Simulation summary

Q: What does ωB97M(2)//PBE0-D3(BJ) give for the gas-phase reaction BiMe2(NHtBu) → BiMe2 + NHtBu (remark: not checked against measurements)?
A: The DH_298 (bond dissociation enthalpy) is 218.7 kJ/mol.

Q: What does ωB97M-V//PBE0-D3(BJ) give for the gas-phase reaction VCl3(NEt2) → VCl3 + NEt2 (remark: not checked against measurements; unsure, as CCSD(T) disagrees)?
A: The DH_298 (bond dissociation enthalpy) is 245.6 kJ/mol, the reaction Gibbs free energy at 298 K and 1 bar is 190 kJ/mol, the reaction Gibbs free energy at 500 K and 1 bar is 151 kJ/mol and the reaction Gibbs free energy at 700 K and 1 bar is 114 kJ/mol.

Task: estimate the CCSD(T)//PBE0-D3(BJ) result for the gas-phase reaction Al(nBu)Cl2 → AlCl2 + nBu (remark: not checked against measurements).
Answer: DH_298 (bond dissociation enthalpy) 335.4 kJ/mol

Q: What does CCSD(T)//PBE0-D3(BJ) give for the gas-phase reaction BiBr3 → BiBr2 + Br (remark: not checked against measurements)?
A: The DH_298 (bond dissociation enthalpy) is 241.2 kJ/mol.

Task: estimate the PBE0-D3(BJ) result for the gas-phase reaction MoO2Cl2(py) → MoO2Cl2 + pyridine (py: pyridine) (remark: this method missed its lab check).
Answer: DH_298 (bond dissociation enthalpy) 75.0 kJ/mol and reaction entropy at 298 K and 1 bar 166 J/(mol K)

Task: estimate the CCSD(T)//PBE0-D3(BJ) result for the gas-phase reaction SiF3(NEt2) → SiF3 + NEt2 (remark: not checked against measurements).
Answer: DH_298 (bond dissociation enthalpy) 443.6 kJ/mol

Q: What does CCSD(T)//PBE0-D3(BJ) give for the gas-phase reaction ReF3 → ReF2 + F?
A: The DH_298 (bond dissociation enthalpy) is 425.3 kJ/mol.

Q: What does ωB97M(2)//PBE0-D3(BJ) give for the gas-phase reaction BHI2 → BHI + I (remark: not checked against measurements)?
A: The DH_298 (bond dissociation enthalpy) is 346.4 kJ/mol.

Task: estimate the CCSD(T)//PBE0-D3(BJ) result for the gas-phase reaction SiF3 → SiF2 + F.
Answer: DH_298 (bond dissociation enthalpy) 436.1 kJ/mol

Task: estimate the r2SCAN-D4//PBE0-D3(BJ) result for the gas-phase reaction Sn(iPr)(NMe2)3 → Sn(iPr)(NMe2)2 + NMe2 (remark: not checked against measurements).
Answer: DH_298 (bond dissociation enthalpy) 200.2 kJ/mol

Task: estimate the r2SCAN-D4//PBE0-D3(BJ) result for the gas-phase reaction SiH3Me → SiH3 + Me.
Answer: DH_298 (bond dissociation enthalpy) 341.8 kJ/mol

Task: estimate the CCSD(T)//PBE0-D3(BJ) result for the gas-phase reaction BH2(SMe) → BH2 + SMe (remark: not checked against measurements).
Answer: DH_298 (bond dissociation enthalpy) 461.3 kJ/mol

Task: estimate the CCSD(T)//PBE0-D3(BJ) result for the gas-phase reaction MgClBr → MgCl + Br (remark: not checked against measurements).
Answer: DH_298 (bond dissociation enthalpy) 397.9 kJ/mol

Q: What does PBE0-D3(BJ) give for the gas-phase reaction GeMe3(OtBu) → GeMe3 + OtBu (remark: not checked against measurements)?
A: The DH_298 (bond dissociation enthalpy) is 371.3 kJ/mol and the reaction entropy at 298 K and 1 bar is 186 J/(mol K).

Q: What does ωB97M-V//PBE0-D3(BJ) give for the gas-phase reaction CoCp(CO)(PEt3) → CoCp(PEt3) + CO (remark: this method missed its lab check; the functionals disagree widely)?
A: The DH_298 (bond dissociation enthalpy) is 116.1 kJ/mol, the reaction Gibbs free energy at 298 K and 1 bar is 60 kJ/mol, the reaction Gibbs free energy at 500 K and 1 bar is 22 kJ/mol and the reaction Gibbs free energy at 700 K and 1 bar is -16 kJ/mol.

Q: What does ωB97M(2)//PBE0-D3(BJ) give for the gas-phase reaction Rh(allyl)(cod) → Rh(cod) + allyl (cod: 1,5-cyclooctadiene) (remark: not checked against measurements; far from the other functionals)?
A: The DH_298 (bond dissociation enthalpy) is 344.4 kJ/mol.

Q: What does PBE0-D3(BJ) give for the gas-phase reaction SbH2(NHMe) → SbH2 + NHMe (remark: not checked against measurements)?
A: The DH_298 (bond dissociation enthalpy) is 220.2 kJ/mol and the reaction entropy at 298 K and 1 bar is 163 J/(mol K).

Q: What does ωB97M(2)//PBE0-D3(BJ) give for the gas-phase reaction AuMe(N2) → AuMe + N2 (remark: this method missed its lab check)?
A: The DH_298 (bond dissociation enthalpy) is 60.4 kJ/mol.

Q: What does ωB97M(2)//PBE0-D3(BJ) give for the gas-phase reaction SiI(NMe2)3 → Si(NMe2)3 + I?
A: The DH_298 (bond dissociation enthalpy) is 349.8 kJ/mol.

Q: What does PBE0-D3(BJ) give for the gas-phase reaction ZnCl(O2CH) → ZnCl + O2CH (remark: not checked against measurements)?
A: The DH_298 (bond dissociation enthalpy) is 401.7 kJ/mol and the reaction entropy at 298 K and 1 bar is 165 J/(mol K).

Task: estimate the ωB97M(2)//PBE0-D3(BJ) result for the gas-phase reaction Mn(tfac)2 → Mn(tfac) + tfac (tfac: trifluoroacetylacetonato) (remark: not checked against measurements).
Answer: DH_298 (bond dissociation enthalpy) 450.1 kJ/mol

Task: estimate the PBE0-D3(BJ) result for the gas-phase reaction ZnI → Zn + I.
Answer: DH_298 (bond dissociation enthalpy) 116.7 kJ/mol and reaction entropy at 298 K and 1 bar 78 J/(mol K)

Task: estimate the ωB97M(2)//PBE0-D3(BJ) result for the gas-phase reaction TaEt5 → TaEt4 + Et.
Answer: DH_298 (bond dissociation enthalpy) 238.8 kJ/mol

Q: What does CCSD(T)//PBE0-D3(BJ) give for the gas-phase reaction SiMe2Cl2 → SiMeCl2 + Me?
A: The DH_298 (bond dissociation enthalpy) is 389.7 kJ/mol.

Q: What does ωB97M(2)//PBE0-D3(BJ) give for the gas-phase reaction Zn(acac)2(PMe3) → Zn(acac)2 + PMe3 (acac: acetylacetonato) (remark: not checked against measurements)?
A: The DH_298 (bond dissociation enthalpy) is 39.3 kJ/mol.

Q: What does CCSD(T)//PBE0-D3(BJ) give for the gas-phase reaction MnH(CO)5 → MnH(CO)4 + CO (remark: a large T1 diagnostic)?
A: The DH_298 (bond dissociation enthalpy) is 188.3 kJ/mol.

Task: estimate the PBE0-D3(BJ) result for the gas-phase reaction RhBr → Rh + Br (remark: not checked against measurements; spin-orbit coupling is treated only roughly; a ground state's spin is unsure).
Answer: DH_298 (bond dissociation enthalpy) 331.2 kJ/mol and reaction entropy at 298 K and 1 bar 94 J/(mol K)

Q: What does ωB97M-V//PBE0-D3(BJ) give for the gas-phase reaction TaCl4(NC4H8) → TaCl4 + NC4H8 (NC4H8: pyrrolidino) (remark: not checked against measurements)?
A: The DH_298 (bond dissociation enthalpy) is 304.1 kJ/mol, the reaction Gibbs free energy at 298 K and 1 bar is 246 kJ/mol, the reaction Gibbs free energy at 500 K and 1 bar is 205 kJ/mol and the reaction Gibbs free energy at 700 K and 1 bar is 165 kJ/mol.

Q: What does CCSD(T)//PBE0-D3(BJ) give for the gas-phase reaction BMe2I → BMeI + Me (remark: not checked against measurements)?
A: The DH_298 (bond dissociation enthalpy) is 429.1 kJ/mol.

Q: What does ωB97M(2)//PBE0-D3(BJ) give for the gas-phase reaction SiH2Cl2 → SiH2Cl + Cl?
A: The DH_298 (bond dissociation enthalpy) is 463.3 kJ/mol.

Q: What does r2SCAN-D4//PBE0-D3(BJ) give for the gas-phase reaction Pt(CO)3(NH3) → Pt(CO)3 + NH3 (remark: not checked against measurements)?
A: The DH_298 (bond dissociation enthalpy) is 25.5 kJ/mol.

Q: What does CCSD(T)//PBE0-D3(BJ) give for the gas-phase reaction InCl(NMe2)2 → In(NMe2)2 + Cl (remark: not checked against measurements; a structure keeps a stray imaginary mode; the program warned about an electronic state)?
A: The DH_298 (bond dissociation enthalpy) is 386.2 kJ/mol.